Calculated properties

1. amorphous SiO2 film surface with an areal OH density of 4.1/nm², (diisopropylamino)silane adsorbed, A = 1.45 nm², P = 10 Pa: transition-state theory on optB88-vdW//r2SCAN+rVV10 (remark: not checked against measurements; one patch of a glass that a learned potential made; the reference surface relaxed to a lower form; the slab has a lower form) log₁₀ of the equilibrium fractional surface coverage of the undissociated molecule at 250 °C, reactions excluded -2.7